First-principles data

low-density amorphous InGaZnO$_{4}$ (5.53 g/cm³), O atom (neighbours Ga at 1.80 Å (which has 4 O), Zn at 1.95 Å (4 O), In at 2.08 Å (3 O); 1.72 Å from the defect) at an O vacancy (charge 0; the missing O was bonded to 3 In and 1 Ga; nearest metals In at 2.2 Å, Ga at 2.2 Å, In at 2.4 Å, In at 2.8 Å and In at 3.0 Å) by LAK ΔSCF on r2SCAN geometries (remark: not checked against measurements; a learned potential made the glass) → O 1s binding energy relative to the average for oxygen in the defect-free film 0.56 eV